Relaxed structures from a DFT study of Nb on Te's site in free-standing monolayer 2H-MoTe2

They can include metastable forms and reference structures, such as a clean host or a free molecule. Learned potentials proposed many of the starting structures, and made any amorphous part.

A slab (Mo36NbTe71, net moment 1 μB), relaxed in HSE06:
108
Lattice="21.0747 0 0 -10.5374 18.2512 0 0 0 20" pbc="T T F"
Te 0.001 1.966 7.989
Te 3.565 1.983 8.232
Te 17.51 1.983 8.233
Te -1.694 5.078 8.333
Te 1.694 5.077 8.332
Te 5.253 5.076 8.332
Te 15.821 5.077 8.331
Te 0 8.237 8.277
Te -8.743 17.209 8.272
Te -5.228 17.206 8.313
Te 5.228 17.206 8.314
Te 8.743 17.209 8.273
Te 7.031 2.033 8.358
Te 10.537 2.037 8.361
Te 14.044 2.033 8.358
Te 8.778 5.079 8.377
Te 12.296 5.079 8.377
Te -3.493 8.107 8.39
Te 3.493 8.107 8.391
Te 7.016 8.113 8.395
Te 10.537 8.116 8.385
Te 14.059 8.113 8.395
Te -5.27 11.15 8.386
Te 8.782 11.15 8.398
Te 12.292 11.15 8.397
Te -1.764 11.182 8.389
Te 1.765 11.182 8.39
Te 5.271 11.15 8.388
Te -7.03 14.184 8.379
Te -3.507 14.192 8.374
Te 0.001 14.205 8.37
Te 3.508 14.192 8.375
Te 7.03 14.185 8.382
Te 10.537 14.187 8.36
Te -1.744 17.238 8.362
Te 1.745 17.238 8.363
Mo 0.001 0.139 9.964
Mo -1.631 2.847 9.957
Mo 1.632 2.847 9.956
Mo 5.221 3.05 10.1
Mo 15.854 3.05 10.1
Mo 3.501 6.029 10.126
Mo 17.573 6.03 10.125
Mo 0 6.304 10.103
Mo -5.268 15.223 10.145
Mo 5.268 15.224 10.147
Mo 8.808 15.238 10.131
Mo 12.268 15.236 10.13
Mo -6.994 18.248 10.058
Mo -3.521 18.243 10.131
Mo 3.522 18.243 10.132
Mo 6.994 18.249 10.059
Mo 10.538 0.015 10.153
Mo 8.782 3.045 10.152
Mo 12.292 3.045 10.152
Mo 6.999 6.063 10.159
Mo 10.537 6.091 10.169
Mo 14.075 6.063 10.158
Mo -5.253 9.126 10.175
Mo -1.723 9.142 10.161
Mo 1.723 9.143 10.162
Mo 5.254 9.126 10.177
Mo 8.785 9.118 10.181
Mo 12.289 9.119 10.18
Mo -7.024 12.166 10.177
Mo -3.528 12.179 10.174
Mo 0 12.197 10.172
Mo 3.528 12.18 10.175
Mo 7.025 12.166 10.18
Mo 10.537 12.182 10.177
Mo -1.752 15.218 10.16
Mo 1.752 15.218 10.161
Nb 0.001 2.024 11.712
Te 3.403 1.999 11.841
Te 17.672 2.001 11.842
Te -1.632 4.922 11.803
Te 1.631 4.92 11.804
Te -8.823 17.371 11.842
Te 8.825 17.373 11.844
Te 6.98 2.035 11.901
Te 10.537 2.036 11.944
Te 14.095 2.036 11.901
Te 5.227 5.038 11.934
Te 15.847 5.039 11.933
Te 8.769 5.064 11.945
Te 12.306 5.065 11.945
Te -3.475 8.06 11.923
Te 3.475 8.059 11.923
Te -7.046 14.233 11.929
Te -3.52 14.216 11.947
Te 3.52 14.216 11.949
Te 7.047 14.234 11.931
Te 10.538 14.232 11.945
Te -5.288 17.255 11.91
Te -1.764 17.255 11.935
Te 1.764 17.255 11.935
Te 5.288 17.256 11.912
Te 7.009 8.093 11.952
Te 10.538 8.104 11.971
Te 14.066 8.094 11.951
Te 0 8.173 12.011
Te -5.267 11.151 11.967
Te -1.761 11.17 11.951
Te 1.761 11.17 11.952
Te 5.267 11.151 11.97
Te 8.783 11.156 11.965
Te 12.293 11.156 11.963
Te 0 14.217 11.958

A slab (Mo36NbTe71, charge -1), relaxed in HSE06:
108
Lattice="21.0747 0 0 -10.5374 18.2512 0 0 0 20" pbc="T T F"
Te -1.794 5.27 8.084
Te -8.628 17.105 8.085
Te 17.499 2.011 8.242
Te 8.735 17.19 8.241
Te 3.461 1.999 8.274
Te 7.003 2.023 8.319
Te 14.043 2.045 8.337
Te 1.706 5.04 8.275
Te 8.741 5.056 8.339
Te 12.265 5.064 8.321
Te 15.798 5.093 8.308
Te 3.497 8.095 8.319
Te 6.993 8.084 8.339
Te 10.506 8.093 8.335
Te 14.031 8.117 8.297
Te -3.53 8.203 8.253
Te 0.01 8.16 8.308
Te 8.762 11.131 8.321
Te 12.289 11.135 8.297
Te -5.248 11.166 8.294
Te -1.727 11.195 8.288
Te 1.779 11.176 8.319
Te -6.955 14.135 8.253
Te -3.462 14.2 8.288
Te 0.036 14.217 8.332
Te 3.537 14.205 8.342
Te 7.036 14.18 8.337
Te 10.554 14.177 8.308
Te -5.222 17.222 8.308
Te -1.726 17.246 8.318
Te 5.265 17.235 8.325
Te 1.777 17.254 8.342
Te -0.124 1.957 8.421
Te 10.521 2.034 8.352
Te 5.207 5.034 8.365
Te 5.265 11.136 8.352
Mo -1.939 3.355 9.917
Mo 10.715 17.936 9.917
Mo -0.072 6.085 10.034
Mo -3.498 6.192 10.031
Mo -8.681 15.167 10.031
Mo -7.06 18.189 10.034
Mo 7.057 0.003 10.103
Mo 14.073 0.014 10.127
Mo 1.701 3.01 10.06
Mo 5.212 2.964 10.105
Mo 8.74 3.037 10.128
Mo 12.287 3.054 10.125
Mo 15.829 3.058 10.089
Mo 3.416 6.074 10.105
Mo 6.992 6.065 10.129
Mo 10.511 6.063 10.119
Mo 14.025 6.1 10.088
Mo -5.276 9.145 10.075
Mo 5.243 9.093 10.128
Mo 8.751 9.113 10.119
Mo 12.285 9.121 10.093
Mo -1.778 9.178 10.068
Mo 1.774 9.152 10.103
Mo 10.539 12.138 10.088
Mo -7.012 12.152 10.075
Mo -3.482 12.185 10.083
Mo 0.018 12.178 10.105
Mo 3.516 12.179 10.127
Mo 7.033 12.155 10.125
Mo -5.235 15.164 10.068
Mo -1.738 15.22 10.105
Mo 1.787 15.227 10.126
Mo 5.292 15.222 10.127
Mo 8.806 15.221 10.089
Mo 0.012 18.249 10.127
Mo 7.016 18.245 10.096
Nb -0.546 1.713 11.2
Te 15.836 5.124 11.83
Te -0.021 8.113 11.829
Te 10.599 14.194 11.83
Te -5.278 17.219 11.828
Te 3.372 1.947 11.865
Te 6.976 2.007 11.91
Te 10.523 2.034 11.904
Te 14.079 2.061 11.896
Te 17.65 2.065 11.855
Te 1.616 4.989 11.865
Te 5.184 5.021 11.871
Te 8.748 5.059 11.916
Te 12.292 5.083 11.902
Te -1.787 5.15 11.867
Te 3.47 8.08 11.91
Te 6.999 8.089 11.916
Te 10.527 8.106 11.888
Te 14.049 8.123 11.874
Te -3.518 8.159 11.865
Te 5.267 11.138 11.904
Te 8.791 11.145 11.902
Te 12.303 11.147 11.874
Te -5.253 11.163 11.862
Te -1.747 11.17 11.883
Te 1.758 11.16 11.906
Te -6.987 14.168 11.865
Te -3.494 14.195 11.882
Te 0.016 14.205 11.893
Te 3.538 14.206 11.915
Te 7.068 14.204 11.896
Te -8.728 17.17 11.867
Te -1.75 17.236 11.906
Te 1.778 17.255 11.915
Te 5.294 17.252 11.915
Te 8.857 17.294 11.856

A slab (Mo36NbTe71, charge -2, net moment 1 μB), relaxed in HSE06:
108
Lattice="21.0747 0 0 -10.5374 18.2512 0 0 0 20" pbc="T T F"
Te -1.792 5.29 8.052
Te -8.608 17.096 8.053
Te 3.471 1.987 8.266
Te 7.01 2.02 8.309
Te 10.525 2.029 8.338
Te 14.054 2.033 8.333
Te 17.541 2.012 8.274
Te 5.207 5.034 8.348
Te 1.7 5.053 8.266
Te 8.745 5.056 8.333
Te 12.272 5.059 8.322
Te 15.804 5.082 8.293
Te 3.498 8.102 8.31
Te 6.995 8.087 8.333
Te 10.507 8.094 8.325
Te 14.032 8.114 8.294
Te -3.532 8.2 8.252
Te 0.009 8.176 8.285
Te 5.264 11.142 8.339
Te 8.761 11.139 8.322
Te 12.287 11.136 8.294
Te -5.25 11.164 8.281
Te -1.734 11.195 8.279
Te 1.771 11.177 8.307
Te -6.957 14.134 8.252
Te -3.464 14.193 8.278
Te 0.027 14.21 8.316
Te 3.521 14.192 8.333
Te 7.032 14.196 8.333
Te 10.547 14.187 8.293
Te -5.208 17.212 8.285
Te -1.728 17.238 8.307
Te 1.758 17.245 8.332
Te 5.21 17.203 8.259
Te 8.758 17.226 8.274
Te -0.108 1.966 8.394
Mo -1.854 3.408 9.911
Mo -10.268 17.984 9.911
Mo 1.699 3.008 10.041
Mo -0.089 6.12 10.017
Mo -3.5 6.182 10.02
Mo -8.689 15.171 10.02
Mo -7.037 18.156 10.017
Mo 5.222 2.967 10.088
Mo 8.75 3.032 10.117
Mo 12.288 3.04 10.115
Mo 15.826 3.064 10.081
Mo 3.425 6.08 10.089
Mo 6.989 6.062 10.118
Mo 10.514 6.068 10.112
Mo 14.039 6.096 10.081
Mo 5.244 9.103 10.118
Mo 8.756 9.112 10.112
Mo 12.282 9.118 10.087
Mo -5.279 9.152 10.068
Mo -1.771 9.182 10.058
Mo 1.768 9.157 10.09
Mo -7.006 12.145 10.068
Mo -3.489 12.181 10.074
Mo 0.01 12.181 10.094
Mo 3.508 12.168 10.116
Mo 7.021 12.163 10.116
Mo 10.542 12.151 10.081
Mo -5.226 15.168 10.057
Mo -1.74 15.211 10.094
Mo 1.767 15.215 10.115
Mo 5.263 15.224 10.114
Mo 8.811 15.215 10.081
Mo -3.479 18.245 10.09
Mo -0.001 18.247 10.116
Mo 3.523 18.239 10.114
Mo 6.889 18.172 10.072
Nb -0.49 1.745 11.199
Te 3.377 1.938 11.838
Te 17.694 2.052 11.796
Te 1.611 4.996 11.837
Te 15.844 5.113 11.829
Te -0.02 8.125 11.824
Te -3.517 8.156 11.847
Te -6.988 14.169 11.847
Te 10.594 14.206 11.829
Te -5.267 17.213 11.824
Te 8.868 17.338 11.796
Te 6.979 2.005 11.893
Te 10.526 2.029 11.897
Te 14.088 2.044 11.88
Te 5.18 5.018 11.858
Te 8.749 5.057 11.902
Te 12.298 5.075 11.886
Te -1.781 5.174 11.873
Te 3.469 8.083 11.893
Te 6.998 8.09 11.902
Te 10.528 8.106 11.884
Te 14.051 8.12 11.864
Te 5.264 11.143 11.897
Te -5.254 11.162 11.86
Te -1.752 11.169 11.872
Te 1.75 11.159 11.895
Te 8.788 11.154 11.887
Te 12.302 11.15 11.864
Te -3.496 14.191 11.872
Te 0.007 14.199 11.888
Te 3.523 14.195 11.901
Te 7.058 14.22 11.88
Te -8.702 17.164 11.873
Te -1.754 17.229 11.895
Te 1.761 17.246 11.9
Te 5.245 17.223 11.948

A slab (Mo36NbTe71, charge +1), relaxed in rev-vdW-DF2:
108
Lattice="21.2289 0 0 -10.6145 18.3848 0 0 0 20" pbc="T T F"
Te 0 2.043 7.999
Te 3.56 2.021 8.262
Te 17.668 2.022 8.263
Te -1.762 5.136 8.262
Te 1.762 5.137 8.261
Te 5.31 5.108 8.335
Te 15.919 5.108 8.335
Te -0.001 8.207 8.316
Te 10.614 14.297 8.336
Te -5.277 17.346 8.317
Te 5.276 17.346 8.318
Te -8.816 17.354 8.262
Te 8.815 17.355 8.262
Te 7.077 2.048 8.357
Te 10.614 2.05 8.37
Te 14.152 2.048 8.358
Te 8.847 5.11 8.371
Te 12.382 5.11 8.372
Te -3.544 8.169 8.358
Te 3.543 8.169 8.357
Te 7.079 8.171 8.371
Te 10.614 8.171 8.373
Te 14.149 8.17 8.371
Te -5.314 11.231 8.37
Te -1.775 11.241 8.362
Te 1.774 11.241 8.362
Te 5.313 11.232 8.37
Te 8.847 11.233 8.371
Te 12.381 11.233 8.372
Te -7.081 14.296 8.358
Te -3.536 14.292 8.362
Te 0 14.299 8.364
Te 3.535 14.292 8.362
Te 7.08 14.296 8.358
Te -1.762 17.365 8.362
Te 1.761 17.365 8.362
Mo 0 0.172 9.995
Mo -1.62 2.978 9.996
Mo 1.62 2.979 9.994
Mo 3.539 -0.002 10.084
Mo 17.689 -0.001 10.085
Mo 5.26 3.067 10.132
Mo 15.968 3.067 10.133
Mo -0.001 6.131 10.084
Mo 3.518 6.086 10.131
Mo 17.711 6.085 10.132
Mo 8.871 15.36 10.133
Mo 12.357 15.36 10.132
Mo 7.063 -0.001 10.157
Mo 10.614 0.006 10.177
Mo 14.165 -0.001 10.158
Mo 8.837 3.067 10.179
Mo 12.391 3.067 10.179
Mo 7.063 6.12 10.174
Mo 10.614 6.132 10.186
Mo 14.166 6.121 10.174
Mo -1.762 9.182 10.157
Mo 1.762 9.182 10.157
Mo 5.306 9.185 10.178
Mo 8.848 9.191 10.186
Mo 12.38 9.19 10.186
Mo 15.922 9.184 10.179
Mo -3.544 12.253 10.177
Mo 0 12.254 10.174
Mo 3.544 12.254 10.177
Mo 7.082 12.262 10.179
Mo 10.614 12.272 10.175
Mo 14.146 12.262 10.179
Mo -5.313 15.332 10.158
Mo -1.771 15.322 10.174
Mo 1.77 15.322 10.174
Mo 5.312 15.332 10.158
Nb 0.002 2.044 11.748
Te 3.403 2.03 11.888
Te 17.825 2.03 11.889
Te -1.691 4.997 11.887
Te 1.691 4.997 11.887
Te -8.902 17.485 11.888
Te 8.901 17.486 11.888
Te 7.029 2.048 11.96
Te 10.614 2.047 11.989
Te 14.199 2.048 11.961
Te 5.276 5.089 11.965
Te 8.835 5.106 11.991
Te 12.393 5.106 11.991
Te 15.953 5.089 11.966
Te -3.519 8.127 11.96
Te 0 8.136 11.951
Te 3.519 8.127 11.96
Te 7.07 8.163 11.99
Te 10.614 8.171 12.001
Te 14.158 8.163 11.991
Te -5.311 11.233 11.989
Te -1.77 11.222 11.979
Te 1.769 11.222 11.979
Te 5.31 11.233 11.989
Te 8.849 11.244 11.991
Te 12.379 11.244 11.991
Te -7.105 14.338 11.961
Te -3.55 14.305 11.979
Te 0 14.299 11.984
Te 3.549 14.305 11.979
Te 7.104 14.338 11.961
Te 10.614 14.336 11.966
Te -5.337 17.381 11.951
Te -1.781 17.37 11.979
Te 1.78 17.371 11.979
Te 5.337 17.381 11.952

A slab (Mo36NbTe71, net moment 1 μB), relaxed in rev-vdW-DF2:
108
Lattice="21.2289 0 0 -10.6145 18.3848 0 0 0 20" pbc="T T F"
Te 17.615 2.017 8.143
Te -1.793 5.274 8.063
Te -8.716 17.259 8.069
Te 8.786 17.306 8.146
Te 3.503 2.032 8.233
Te 1.743 5.083 8.232
Te -3.555 8.244 8.227
Te -7.024 14.249 8.232
Te 7.059 2.045 8.29
Te 10.598 2.047 8.32
Te 14.134 2.054 8.286
Te 5.268 5.085 8.331
Te 8.816 5.099 8.306
Te 12.359 5.103 8.284
Te 15.918 5.12 8.28
Te 0.012 8.2 8.294
Te 3.532 8.157 8.293
Te 7.054 8.152 8.309
Te 10.59 8.158 8.308
Te 14.137 8.175 8.268
Te -5.294 11.244 8.277
Te 1.786 11.248 8.294
Te 5.304 11.219 8.326
Te 8.829 11.217 8.291
Te 12.378 11.221 8.272
Te -1.748 11.265 8.267
Te -3.504 14.303 8.267
Te 0.024 14.313 8.309
Te 3.553 14.301 8.306
Te 7.078 14.275 8.294
Te 10.624 14.289 8.289
Te -5.279 17.359 8.296
Te -1.752 17.371 8.291
Te 1.778 17.373 8.303
Te 5.301 17.358 8.3
Te -0.103 1.983 8.393
Mo 19.225 3.313 9.886
Mo 10.709 18.057 9.892
Mo -0.043 6.082 10.032
Mo -3.501 6.208 10.023
Mo -8.759 15.313 10.03
Mo -7.139 18.371 10.035
Mo 7.1 0.012 10.101
Mo 14.163 0.022 10.107
Mo 17.732 0.022 10.053
Mo 5.255 3.002 10.098
Mo 15.953 3.039 10.064
Mo 1.746 3.052 10.061
Mo 8.81 3.064 10.12
Mo 12.385 3.076 10.111
Mo 3.458 6.115 10.099
Mo 7.058 6.118 10.123
Mo 10.598 6.109 10.112
Mo 14.128 6.139 10.079
Mo -1.798 9.226 10.069
Mo 1.791 9.207 10.103
Mo 5.289 9.162 10.126
Mo 8.82 9.187 10.116
Mo 12.382 9.191 10.092
Mo 15.917 9.196 10.075
Mo 10.612 12.23 10.086
Mo -3.514 12.271 10.085
Mo 0.012 12.256 10.104
Mo 3.536 12.265 10.122
Mo 7.088 12.251 10.119
Mo 14.153 12.25 10.079
Mo -5.293 15.28 10.072
Mo -1.764 15.332 10.103
Mo 1.797 15.337 10.117
Mo 5.331 15.319 10.111
Mo 8.839 15.359 10.071
Mo 0.007 18.379 10.117
Nb -0.439 1.793 11.234
Te 15.955 5.131 11.829
Te -0.019 8.15 11.844
Te 10.652 14.315 11.837
Te -5.334 17.359 11.845
Te 3.417 1.989 11.9
Te 7.034 2.032 11.928
Te 10.607 2.049 11.915
Te 14.184 2.069 11.907
Te 17.79 2.062 11.875
Te 1.661 5.03 11.9
Te -1.788 5.131 11.869
Te 5.246 5.071 11.891
Te 8.825 5.099 11.934
Te 12.388 5.115 11.918
Te 3.507 8.139 11.931
Te -3.543 8.192 11.887
Te 7.06 8.155 11.937
Te 10.61 8.166 11.906
Te 14.154 8.173 11.896
Te -5.299 11.239 11.883
Te -1.765 11.24 11.906
Te 1.768 11.235 11.927
Te 5.307 11.225 11.922
Te 8.855 11.233 11.925
Te 12.388 11.232 11.9
Te -7.059 14.285 11.892
Te -3.531 14.3 11.906
Te 0.011 14.306 11.908
Te 3.56 14.311 11.93
Te 7.113 14.314 11.915
Te -8.834 17.337 11.874
Te -1.769 17.365 11.924
Te 1.79 17.379 11.927
Te 5.352 17.391 11.888
Te 8.91 17.439 11.881

A slab (Mo36NbTe71, charge -1), relaxed in rev-vdW-DF2:
108
Lattice="21.2289 0 0 -10.6145 18.3848 0 0 0 20" pbc="T T F"
Te -8.673 17.222 8.049
Te -1.812 5.282 8.085
Te 17.591 2.036 8.189
Te -3.556 8.253 8.241
Te 3.478 2.001 8.278
Te 7.051 2.034 8.305
Te 10.59 2.046 8.338
Te 14.125 2.058 8.322
Te 1.721 5.068 8.263
Te 8.8 5.094 8.331
Te 12.346 5.105 8.308
Te 15.903 5.133 8.294
Te 7.042 8.147 8.33
Te 0.009 8.204 8.3
Te 3.524 8.153 8.312
Te 10.579 8.158 8.323
Te 14.131 8.181 8.29
Te -5.285 11.243 8.283
Te 5.308 11.223 8.34
Te 8.827 11.222 8.317
Te 12.378 11.222 8.289
Te -1.738 11.266 8.281
Te 1.794 11.25 8.31
Te -7.006 14.237 8.251
Te -3.485 14.295 8.277
Te 0.039 14.313 8.32
Te 3.569 14.31 8.336
Te 7.098 14.3 8.324
Te 10.633 14.29 8.29
Te -5.249 17.339 8.29
Te -1.738 17.364 8.308
Te 1.783 17.375 8.324
Te 5.302 17.369 8.31
Te 8.822 17.357 8.257
Te -0.133 1.976 8.4
Te 5.243 5.069 8.351
Mo 19.225 3.332 9.915
Mo -10.363 18.091 9.928
Mo -0.065 6.107 10.048
Mo -3.524 6.229 10.041
Mo -8.751 15.292 10.043
Mo -7.103 18.289 10.043
Mo 14.163 0.009 10.134
Mo 17.656 0.053 10.099
Mo 1.689 3.032 10.08
Mo 5.251 2.984 10.113
Mo 8.8 3.053 10.139
Mo 12.364 3.079 10.134
Mo 15.932 3.073 10.093
Mo 3.439 6.112 10.116
Mo 7.035 6.11 10.142
Mo 10.584 6.113 10.131
Mo 14.119 6.145 10.098
Mo -5.31 9.208 10.089
Mo -1.792 9.23 10.082
Mo 1.783 9.21 10.117
Mo 5.282 9.167 10.142
Mo 8.814 9.183 10.133
Mo 12.369 9.193 10.107
Mo -7.06 12.235 10.091
Mo 10.619 12.241 10.102
Mo -3.508 12.266 10.097
Mo 0.021 12.262 10.118
Mo 3.546 12.263 10.14
Mo 7.082 12.259 10.138
Mo -5.264 15.276 10.081
Mo -1.748 15.321 10.117
Mo 1.797 15.339 10.137
Mo 5.343 15.346 10.138
Mo 8.882 15.343 10.099
Mo -3.505 18.382 10.114
Mo 0.011 18.379 10.137
Nb -0.53 1.72 11.229
Te 3.395 1.952 11.887
Te 7.024 2.019 11.944
Te 10.594 2.046 11.938
Te 14.168 2.073 11.924
Te 17.752 2.097 11.907
Te 1.63 5.015 11.909
Te 5.219 5.053 11.906
Te 8.807 5.095 11.947
Te 12.375 5.121 11.936
Te -1.804 5.152 11.886
Te 15.942 5.156 11.858
Te 3.497 8.136 11.944
Te -3.543 8.206 11.903
Te -0.023 8.157 11.865
Te 10.601 8.168 11.925
Te 14.149 8.183 11.907
Te -5.29 11.239 11.902
Te -1.757 11.242 11.916
Te 1.773 11.235 11.941
Te 5.31 11.226 11.942
Te 8.855 11.237 11.934
Te 12.392 11.234 11.911
Te -7.038 14.272 11.895
Te -3.516 14.292 11.919
Te 0.02 14.303 11.929
Te 3.571 14.314 11.943
Te 7.13 14.326 11.931
Te 10.676 14.31 11.872
Te -8.777 17.297 11.923
Te -5.305 17.338 11.869
Te -1.761 17.355 11.938
Te 5.334 17.394 11.943
Te 8.935 17.468 11.851
Te 7.048 8.15 11.951
Te 1.787 17.378 11.95

A slab (Mo36NbTe71, charge -2, net moment 1 μB), relaxed in rev-vdW-DF2:
108
Lattice="21.2289 0 0 -10.6145 18.3848 0 0 0 20" pbc="T T F"
Te -1.807 5.313 8.048
Te -8.686 17.227 8.049
Te 17.642 2.029 8.237
Te -3.556 8.263 8.238
Te -7.005 14.238 8.239
Te 8.81 17.327 8.239
Te 3.479 2.01 8.261
Te 7.059 2.036 8.29
Te 10.604 2.048 8.334
Te 14.146 2.053 8.319
Te 1.711 5.073 8.26
Te 5.246 5.072 8.337
Te 8.812 5.096 8.324
Te 12.364 5.101 8.316
Te 15.926 5.121 8.308
Te 7.051 8.149 8.325
Te 0.009 8.221 8.286
Te 3.524 8.16 8.291
Te 10.591 8.158 8.327
Te 14.139 8.175 8.294
Te -5.288 11.246 8.283
Te 5.307 11.224 8.336
Te 8.831 11.222 8.317
Te 12.381 11.222 8.295
Te -1.742 11.277 8.265
Te 1.789 11.259 8.293
Te -3.488 14.301 8.266
Te 0.035 14.319 8.304
Te 3.56 14.307 8.324
Te 7.081 14.288 8.32
Te 10.629 14.296 8.309
Te -5.259 17.346 8.286
Te -1.738 17.368 8.292
Te 1.786 17.378 8.323
Te 5.29 17.353 8.296
Te -0.132 1.966 8.393
Mo -1.928 3.407 9.918
Mo -10.396 18.076 9.921
Mo -0.088 6.129 10.031
Mo -3.497 6.243 10.038
Mo -8.725 15.298 10.04
Mo -7.119 18.308 10.032
Mo 7.113 0.002 10.098
Mo 14.171 0.007 10.132
Mo 1.692 3.021 10.07
Mo 5.258 2.984 10.095
Mo 8.806 3.055 10.128
Mo 12.383 3.07 10.134
Mo 15.935 3.057 10.099
Mo 3.443 6.127 10.095
Mo 7.04 6.107 10.129
Mo 10.594 6.112 10.131
Mo 14.135 6.143 10.103
Mo -5.308 9.213 10.089
Mo -1.791 9.249 10.07
Mo 1.789 9.223 10.098
Mo 5.28 9.164 10.129
Mo 8.821 9.183 10.132
Mo 12.379 9.19 10.112
Mo -7.059 12.246 10.09
Mo 10.619 12.234 10.105
Mo -3.506 12.275 10.086
Mo 0.015 12.27 10.101
Mo 3.535 12.265 10.127
Mo 7.081 12.254 10.135
Mo -5.268 15.273 10.071
Mo -1.749 15.327 10.101
Mo 1.79 15.333 10.126
Mo 5.322 15.334 10.133
Mo 8.845 15.335 10.101
Mo 0.006 18.378 10.126
Mo 7.031 18.359 10.095
Nb -0.532 1.736 11.224
Te -0.018 8.173 11.845
Te -5.313 17.348 11.846
Te 3.395 1.965 11.879
Te 7.026 2.021 11.928
Te 10.6 2.045 11.927
Te 14.182 2.063 11.932
Te 17.804 2.077 11.859
Te 1.63 5.023 11.88
Te 5.215 5.054 11.884
Te 8.81 5.094 11.938
Te 12.388 5.115 11.933
Te 15.968 5.148 11.852
Te -1.787 5.183 11.909
Te 3.494 8.139 11.928
Te 7.048 8.147 11.938
Te -3.533 8.219 11.897
Te 10.607 8.167 11.925
Te 14.16 8.181 11.91
Te -5.285 11.247 11.895
Te 1.765 11.241 11.926
Te 5.301 11.222 11.928
Te 8.855 11.235 11.934
Te 12.396 11.237 11.911
Te -1.757 11.253 11.905
Te -7.031 14.279 11.898
Te -3.515 14.3 11.905
Te 0.013 14.307 11.915
Te 3.556 14.307 11.936
Te 7.108 14.315 11.934
Te 10.674 14.319 11.854
Te -8.788 17.309 11.911
Te -1.765 17.358 11.925
Te 1.784 17.376 11.936
Te 8.931 17.443 11.86
Te 5.323 17.373 11.952
